Calculated properties

- lithium niobium oxide LiNbO<sub>3</sub> in R3c, rhombohedral, LiNbO3-type structure, in biaxial tension in (0001), equal strains in the plane, free along its normal: r2SCAN (remark: past the first instability in r2SCAN) strain normal to the plane (at 6% biaxial strain) -2.6 %, strain normal to the plane (at 8% biaxial strain) -2.7 %, strain normal to the plane (at 8.5% biaxial strain) -2.8 %, strain normal to the plane (at 9% biaxial strain) -2.6 %, strain normal to the plane (at 10% biaxial strain) -2.5 %, strain normal to the plane (at 12% biaxial strain) -1.7 %
- gallium arsenide GaAs in F-43m, cubic, ordered alloy with Sb substituting for 1 of 4 As atoms, neutral Ga4As3Sb cell of symmetry P-43m, in shear on (111) along [11-2], other stresses relaxed: r2SCAN strain normal to the plane (at 21% shear strain) 0.2 %, strain normal to the plane (at 24.5% shear strain) 0.1 %, strain normal to the plane (at 28% shear strain) 0.0 %, strain normal to the plane (at 31.5% shear strain) -0.3 %, strain normal to the plane (at 35% shear strain) -0.7 %, strain normal to the plane (at 38.5% shear strain) -1.0 %
- Al<sub>3</sub>Sc intermetallic in Pm-3m, cubic, L12 structure, in shear on (111) along [1-10], other stresses relaxed: r2SCAN strain normal to the plane (at 1.4% shear strain) 0.0 %, strain normal to the plane (at 3.5% shear strain) 0.1 %, strain normal to the plane (at 7% shear strain) 0.5 %, strain normal to the plane (at 10.5% shear strain) 1.2 %, strain normal to the plane (at 14% shear strain) 2.2 %, strain normal to the plane (at 17.5% shear strain) 3.2 %
- tantalum nitride TaN in P-6m2, hexagonal, WC-type structure, under a constant hydrostatic pressure of 8 GPa, in shear on (0001) along [1-100], other stresses relaxed, stress and strain counted from the hydrostatic state: r2SCAN strain normal to the plane (at 17.5% shear strain) 1.3 %, strain normal to the plane (at 19.2% shear strain) 1.4 %, strain normal to the plane (at 21% shear strain) 1.6 %